{"compound": "rhombohedral Bi2Te3", "space_group": "R-3m, #166", "system": "H interstitial (H_i)", "method": "r²SCAN+rVV10 with HSE06 band edges", "remark": "a lower state may be missing; spin-orbit coupling matters here, and is left out; this method missed its lab check", "(+/−) CTL above the VBM [eV]": 0.66, "(+/−) CTL below the CBM [eV]": 0.19}
{"compound": "ZrSi2 (110) surface", "space_group": "Cmcm, #63", "system": "outer planes as cut: Zr/Si/Si/Si at depths of 0.0/0.5/1.2/1.6 Å, axes: 3.7 × 14.8 × 3.7 Å", "method": "r²SCAN+rVV10//rev-vdW-DF2", "remark": "not checked against measurements", "specific surface energy [J m⁻²]": 2.09}